Simulation summary

Formula, Case, Theory, Remark, Stable charge across the gap of Al0.25Ga0.75N [e]
"Se at the site of a nitrogen dangling bond with three Ga neighbours, near the interface of an Al₂O₃ on Al₀.₂₅Ga₀.₇₅N(0001) stack", "1.2 Å deep in Al₀.₂₅Ga₀.₇₅N, interface 2, N-face (0001̄) Al₀.₂₅Ga₀.₇₅N/Al₂O₃", HISS, one site in one model; shallow levels aren't counted, 0.00